Calculated properties

In1 Sn1 (0 0 1) in #59, 6.7 Å film | HISS (remark: doubtful) | workfunction: 4.45 eV
MgV4GaC2 in P-6m2, (11-20) surface, 4.4 Å film | r2SCAN+D3(BJ)-ATM | workfunction: 3.89 eV
Ti3Pd3Ge2Si in P-62m, (10-10) surface, 5.7 Å film | AM05 | workfunction: 3.45 eV
La2 Sr1 (10-11) in #164, 15.5 Å film | DFT (PBEsol) | workfunction: 2.73 eV
Ca1 Ge6 Ni4 (1 0 0) in #121, 9.4 Å film | r2SCAN+SOC | workfunction: 4.46 eV
Mo3 Nb1 W2 (0 1 0) in #65, 4.7 Å film | r2SCAN meta-GGA | workfunction: 3.82 eV
In2 Sn7 (10-11) in #162, 8.5 Å film | DFT (PBEsol) | workfunction: 3.98 eV
Ag5 Pt1 (10-10) in #189, 8.5 Å film | r2SCAN meta-GGA | workfunction: 4.16 eV
Ti2NbGe6 in C222, (001) surface, 20.2 Å film | HSE06 hybrid DFT | workfunction: 4.15 eV
BaCaAg2Zn2 in P-3m1, (11-20) surface, 7.0 Å film | HSE06 hybrid DFT | workfunction: 3.01 eV
Ru2 Si4 Zr3 (0 1 0) in #12, 4.0 Å film | r2SCAN meta-GGA | workfunction: 4.39 eV
Ca1 Sn2 (11-20) in #166, 6.6 Å film | DFT-LDA | workfunction: 3.59 eV
ZrGa2Al3 in C2/c, (001) surface, 3.9 Å film | r2SCAN meta-GGA | workfunction: 4.49 eV
ScZrRuAg in P4mm, (110) surface, 4.5 Å film | HSE06 hybrid DFT | workfunction: 3.63 eV
NiAs-type NbS (10-10), 8.5 Å film | r2SCAN+D3(BJ)-ATM | workfunction: 4.20 eV
Co2 Ni1 Ta1 (0001) in #166, 6.2 Å film | DFT (PBEsol) | workfunction: 5.05 eV
Ta2Nb5 in I4/mmm, (110) surface, 9.3 Å film | N12 | workfunction: 4.34 eV
Pb1 Yb1 Zn1, (10-10)-cut slab, about 8 Å thick | TM | workfunction: 4.18 eV
VPtGa in I4mm, (110) surface, 9.8 Å film | optB86b-vdW | workfunction: 4.63 eV
Ni2 Pd1 Zn3 (1 1 0) in #123, 5.9 Å film | DFT (PBEsol) | workfunction: 4.66 eV
O6 Ta2 W1 (0 0 1) in #136, 8.5 Å film | HSE06 hybrid DFT | workfunction: 3.00 eV
Mg4 Sr1 (1 1 0) in #87, 10.2 Å film | DFT (PBEsol) | workfunction: 3.69 eV
Ba1 In6 Pt4 (0 0 1) in #121, 5.0 Å film | HSE12 | workfunction: 3.99 eV
Zr (1 1 0) in #225, 11.0 Å film | HISS | workfunction: 3.13 eV [experimental value: Zr (P63/mmc): work function = 4 eV (approximate mid-value of reported values)]
Ru1 Ta1 Ti4 (0 1 0) in #12, 8.9 Å film | HSE06 hybrid DFT | workfunction: 4.58 eV
Zr4GeC2As, (11-20) film, about 8 Å thick, with Hf for the outermost Zr | optB88-vdW | workfunction: 3.97 eV
Al2 Ni1 Sr1 (11-20) in #166, 10.4 Å film | OFR2 | workfunction: 3.46 eV
Ta2AuAl, (110) film, about 8 Å thick, with Ga for the outermost Al | DFT (PBEsol) | workfunction: 4.60 eV
Sc2HfNiCu2Al3 in Amm2, (010) surface, 17.9 Å film | r2SCAN meta-GGA | workfunction: 3.60 eV
Fe2 Nb1 Ti3 (1 1 0) in #123, 8.3 Å film | r2SCAN meta-GGA | workfunction: 4.32 eV
Ir3 Pt1 (1 1 0) in #123, 5.8 Å film | DFT (PBEsol) | workfunction: 5.56 eV
ordered Mn2Ga0.5Al0.5, (100)-cut slab, about 8 Å thick ({110} on the underlying tetragonal axes), with Cd for the outermost Al | DFT (PBEsol) (remark: doubtful) | workfunction: 4.82 eV